First-principles data

DFT (PBE) run on Ag2Cu2Al (space group R3m) finished: average DOS within approximately ±0.2 eV of the Fermi level = 0.289 states/eV per atom
DFT (PBEsol) run on SiGe2N4 (010) (space group P21/m), 6.0-Å-thick slab finished: valence band maximum below the vacuum level = 6.23 eV
optB88-vdW run on NbRu2Al (space group Fm-3m), Zn_Al, 1 of 8 replaced (remark: doubtful: it includes the strain energy of another functional's geometry) finished: substitution energy = 1.38 eV
PET-MAD-S 1.6+D3(BJ) (machine-learned potential) run on Sn2SSe3 (space group Pm), free-standing 2D crystal, 3 layers thick finished: energy of cleavage = 0.31 J/m²